2H-SnS2 in #164, point defect Pt_Sn, sublattice concentration 1/9 by r2SCAN+rVV10 => substitution energy E_sub 0.02 eV
YAlCO in R-3m, As substituting for C, 1 in 8 by GGA-PBEsol (remark: doubtful) => substitution energy E_sub -0.69 eV